A substitutional Si impurity at the N site in Al2As2InN (Cm) (1 in 6) was studied in HSE, where its energy of substitution equals 2.1 eV.

A (100)-cut slab of NbZr2 (about 8 Å thick, with Ta for the outermost Nb) was studied in HSE, where its work function φ equals 3.2 eV.